Ni2PtS6 in C2/m by r2SCAN+rVV10 => calculated band gap 0.13 eV
NbRuNa2O6 in P2_1/c, no. 14 by r2SCAN => plasma frequency 0.33 eV, rms Fermi velocity 1.52 ×10⁵ m/s, resistivity times mean free path 859 ×10⁻¹⁶ Ω m², lowest plasma frequency 0.03 eV, highest plasma frequency 0.42 eV, resistivity times mean free path along best axis 561 ×10⁻¹⁶ Ω m²
Ga4AgSr2Ge3 in P-4m2, no. 115 by r2SCAN => permittivity at 633 nm (ε1) -5.8, permittivity at 633 nm (ε2) 26
PdSO3 in P21/m by HSE06 => calculated least direct gap 3.51 eV, calculated band gap with spin-orbit coupling 3.24 eV
Zn5NbTi6 in Cmmm, no. 65 by r2SCAN => resistivity times mean free path along worst axis 55.8 ×10⁻¹⁶ Ω m²
RhTaB in Cmcm, no. 63 by r2SCAN => absorption of a small sphere in water (400 to 700 nm) 12 μm²/μm³, absorption of a small sphere in water (700 to 1350 nm) 3.6 μm²/μm³
RaSrBiI in R3m by r2SCAN shifted to the HSE06 gap + SOC => calculated onset above band gap 0.09 eV, onset of direct absorption at 10 per μm 1.79 eV, direct absorption at 589 nm 15 per μm, efficiency of an ideal solar cell 0.5 μm thick by direct absorption 29.8 %
Na2BeGeCl6 in R3 by HSE06 => calculated least direct gap 5.30 eV, calculated band gap with spin-orbit coupling 5.21 eV